First-principles data

formula  symmetry  theory  downward DMC correction to the cohesive energy [eV per atom]
Ba₂ISb  Fm3̄m  derived from diffusion Monte Carlo on cohesion (with LDA's fixed nodes, against r2SCAN+rVV10)  0.21
α-CaF₂  -  derived from diffusion Monte Carlo on cohesion (with LDA's fixed nodes, against r2SCAN+rVV10)  0.19
ClOF3  Cm  derived from diffusion Monte Carlo on cohesion (with LDA's fixed nodes, against r2SCAN+rVV10)  0.38